Calculated properties

compound, space group, measured, theory, remark, enthalpy of formation [eV atom⁻¹]
ordered Ag₂CdIn₀.₅Ga₀.₅, #65, -, PET-OMat-S (machine-learned potential), -, -0.01
ordered InAs₀.₈Sb₀.₂, #44, -, PET-OMAD-S (machine-learned potential), -, -0.16
CuBiS2, R-3m, "CuBiS2 (Pnma): formation enthalpy = -138.2 kJ/mol (298 K, EMF)", PET-OMAD-S (machine-learned potential), -, -0.21
Ru1 Si1 Zr1, #62, -, DFT (PBEsol), -, -0.96
Bi1 Y1 Zr1, #129, -, DFT (PBEsol), -, -0.66
Ba4TeS3, Pm-3m, -, r2SCAN meta-GGA, -, -2.28
Hf2 O1 Zr2, #123, -, DFT (PBEsol), -, -1.13
Fe1 O2 Se4 V1 Y2, #12, -, DFT (PBEsol), -, -1.78
La1 Lu1 Pt2, #38, -, PET-MAD-S 1.6 (machine-learned potential), -, -1.30
As1 Bi1 Rb4 Sb4, #42, -, PET-MAD-S 1.6 (machine-learned potential), doubtful: it relaxed to a cell whose proportions differ from the given one's by over 8%, -0.48
Au1 Cu1 Sn1, #139, -, DFT (PBEsol), -, -0.13
CsVOBrCl3, P1, -, HSE06 hybrid DFT, -, -1.69
LaPdAs, P63/mmc, -, TM, -, -1.27
Mo1 Sn1 W1, #139, -, AM05, -, 0.00
Ga1 Nb2 Sb3, #115, -, SCAN, doubtful: it includes the strain energy of another functional's geometry, -0.32
Bi1 I6 Rh1, #5, -, DFT-LDA, doubtful: it includes the strain energy of another functional's geometry, -0.70
Ca1 Mg5 Se6, #8, -, MACE-MPA-0 (machine-learned potential), -, -1.34
C2 Mo1 Si1 W2, #38, -, MACE-MPA-0 (machine-learned potential), -, 0.03
F1 H2 Rb1 Sr1, #123, -, WC, -, -1.52
Hg1 Pb3 Te4, #6, -, DFT-LDA, doubtful: it includes the strain energy of another functional's geometry, -0.13
Ba1 Pd1 Te1, #187, -, DFT (PBEsol), -, -1.20
Ag2 As1 Na1 Se4, #82, -, r2SCAN+D3(BJ), -, -0.28
Al8 Co1 Nb2, #123, -, MACE-MPA-0 (machine-learned potential), -, -0.37
Hf2 N1 Ti1, #71, -, HSE06 hybrid DFT, -, -0.99